{"compound": "α-cristobalite SiO₂(101) surface with a single-silanol density of 4.9 nm⁻²", "system": "reaction O-Co(C5H5)* + HCOOH → O-Co(O2CH)* + CpH (co-reactant's ligand exchange; following O-H* + CoCp2 → O-Co(C5H5)* + CpH; the grafted Co is bonded to one O and one OH of the surface), 1.63 nm² simulation cell", "method": "r²SCAN+rVV10", "remark": "its electronic state is in doubt; the reference surface isn't in its lowest form", "change in activation energy on including ZPE, with the adsorbed state as the initial state [eV]": -0.17, "change in the transition-state energy on including ZPE, versus separated reactants [eV]": -0.09, "zero-point energy correction to the adsorption energy before reaction [eV]": 0.08, "zero-point energy correction to the reaction energy from the separated reactants to the separated products [eV]": -0.03}